Simulation summary

Compound & System & Functional & Remark & k_stretch(Na–Si) for the Si closest to Na among those adjacent to it or to its initial site [eV/Å²] & Na–C stretching force constant for the 2 nearest C atoms among the neighbors of Na and of its initial site [eV/Å²] & Na–Si stretching force constant for the 2nd to 3rd nearest Si atoms among the neighbors of Na and of its initial site [eV/Å²] & Na–C stretching force constant for the 3rd to 4th nearest C among the neighbors of Na and of its initial site [eV/Å²] & Radial force constant for the 4th shortest Na–Si contact (counting Si atoms neighbouring Na or its unrelaxed site) [eV/Å²] \\
\hline
4H-SiC & Na_C, 4H, h-site C, charge +2, 1 unpaired electron, Na relaxed away from the site, interstitial-plus-vacancy-like & HSE06 & from a small supercell, whose images affect the defect strongly; rough, as a distortion around the defect is nearly unstable & 8.8 & 2.0 & 7.0 & 1.6 & 1.3 \\